First-principles data

DFT (LDA) predicts that MoTiGeC3 (#156) (-0.8% isotropic strain within the (0001) plane) has a density of states within about 0.4 eV of the Fermi level of 0.196 states/eV per atom.
DFT-HSE06 predicts that Ga6AgCuSc4 (#42) has a density of states within about 0.4 eV of the Fermi level of 0.424 states/eV per atom.
rVV10 predicts that PtWTa2Se8 (#156) has a density of states within about 0.4 eV of the Fermi level of 0.564 states/eV per atom, a shear modulus (Hill average) of 21.44 GPa, a Young's modulus (Hill average) of 55.20 GPa, an elastic constant C11 of 126.7 GPa, an elastic constant C12 of 39.35 GPa and an elastic constant C13 of 14.28 GPa.
AM05 gives Mo9W2Nb (#71) (+0.75% isotropic strain within the (010) plane) a density of states within about 0.4 eV of the Fermi level of 0.584 states/eV per atom.